Simulation summary

When the etch step (*Si)2(*SiI)SiI + Cl(g) → (*Si)2SiICl + *SiI• (Cl• breaking the Si-Si dimer bond) on dimer-reconstructed Si(100)-(2×1) surface with each dimer atom capped by one I (surface unit cell of 1.18 nm²) is calculated with rev-vdW-DF2//r2SCAN+rVV10 (remark: not checked against measurements; includes the strain of a crowded layer; other bonds change too; the product isn't quite the equation's; without the halogen atom's spin-orbit coupling), the lowest reaction energy found among the sites, separated reactants to product is -0.91 eV.